HfSiO4 [I41/amd], interstitial H, charge -1 by r²SCAN (remark: such values missed their lab check; the frozen core may make Si's shifts 10 to 20% too large) -> initial-state Si 2p binding-energy shift from the perfect crystal (mean over 2 atoms 1.6 Å from the defect's centre) -0.39 eV
diamond cubic Si [Fd-3m], (Cl_i + Bi_Si) complex, charge 0 by r²SCAN (remark: such values missed their lab check; one k-point can split like atoms by about 0.3 eV; the frozen core may make Si's shifts 10 to 20% too large) -> initial-state Si 2p binding-energy shift from the perfect crystal (mean over 4 atoms 4.4 Å from the defect's centre) 0.12 eV, initial-state Si 2p binding-energy shift from the perfect crystal (mean over 3 atoms 4.6 Å from the defect's centre) 0.12 eV, initial-state Si 2p binding-energy shift from the perfect crystal (one atom 5.9 Å from the defect's centre) -0.17 eV, initial-state Si 2p binding-energy shift from the perfect crystal (mean over 2 atoms 6.1 Å from the defect's centre) -0.18 eV
beta-Si3N4 [P63/m], O on N's site next to P on Si's site, charge -2, on the N site with 3 Si at 1.73 Å by r²SCAN (remark: such values missed their lab check; the frozen core may make Si's shifts 10 to 20% too large) -> initial-state Si 2p binding-energy shift from the perfect crystal (one atom 3.3 Å from the defect's centre) -1.82 eV
low quartz (SiO2), point defect C_O, charge +2 by r²SCAN (remark: such values missed their lab check; the frozen core may make Si's shifts 10 to 20% too large) -> initial-state Si 2p binding-energy shift from the perfect crystal (one atom 1.0 Å from the defect's centre) 2.76 eV, initial-state Si 2p binding-energy shift from the perfect crystal (one atom 2.7 Å from the defect's centre) 1.82 eV, initial-state Si 2p binding-energy shift from the perfect crystal (one atom 3.3 Å from the defect's centre) 2.39 eV, initial-state Si 2p binding-energy shift from the perfect crystal (one atom 3.4 Å from the defect's centre) 1.69 eV, initial-state Si 2p binding-energy shift from the perfect crystal (one atom 3.9 Å from the defect's centre) 2.46 eV, initial-state Si 2p binding-energy shift from the perfect crystal (one atom 4.0 Å from the defect's centre) 2.49 eV
4H-SiC, (H_i + Mg_Si) complex, 4H polytype, charge -1, on the Si site with 4 C at 1.88 to 1.89 Å by r²SCAN (remark: such values missed their lab check) -> initial-state Si 2p binding-energy shift from the perfect crystal (mean over 2 atoms 3.1 Å from the defect's centre) -0.61 eV, initial-state Si 2p binding-energy shift from the perfect crystal (mean over 2 atoms 3.3 Å from the defect's centre, the lower in value of 2 sorts there) -0.62 eV, initial-state Si 2p binding-energy shift from the perfect crystal (one atom 3.3 Å from the defect's centre, the higher in value of 2 sorts there) -0.53 eV, initial-state C 1s binding-energy shift from the perfect crystal (mean over 2 atoms 3.3 Å from the defect's centre) -0.26 eV, initial-state C 1s binding-energy shift from the perfect crystal (one atom 3.5 Å from the defect's centre) -0.19 eV, initial-state Si 2p binding-energy shift from the perfect crystal (mean over 2 atoms 3.5 Å from the defect's centre) -0.58 eV
zinc-blende Si0.5Ge0.5, point defect F_i, an ordered alloy, charge -1 by r²SCAN (remark: such values missed their lab check; one k-point can split like atoms by about 0.3 eV; the frozen core may make Si's shifts 10 to 20% too large) -> initial-state Si 2p binding-energy shift from the perfect crystal (one atom 1.8 Å from the defect's centre) -0.03 eV, initial-state Si 2p binding-energy shift from the perfect crystal (mean over 3 atoms 2.5 Å from the defect's centre) -0.30 eV, initial-state Si 2p binding-energy shift from the perfect crystal (mean over 4 atoms 4.5 Å from the defect's centre) -0.26 eV